Calculated properties

compound	symmetry	case	method	result
GaP	-	+4.5% shear strain between [110] and [001]	GFN1-xTB (tight binding)	energy relative to the unstrained cell 7.017 meV/atom; shear stress 2.239 GPa
galena (PbS)	Fm-3m	-0.75% biaxial strain in the (001) plane	PET-OMat-S (machine-learned potential)	energy relative to the unstrained cell 1.297 meV/atom; mean in-plane stress, positive in tension -1.048 GPa